DFT results

| Formula | System | Functional | Remark | H$_{rel}$ (298 K, separated reactants as zero) [kJ/mol] |
|---|---|---|---|---|
| reactant complex (RC) for the insertion reaction SiH(CH$_3$)$_3$ + GeH$_2$ → CH$_3$GeH$_2$SiH(CH$_3$)CH$_3$ in the gas phase | spin multiplicity 1 | PBE0-D3(BJ)//ωB97X-D3(BJ) | not checked against measurements | -65.9 |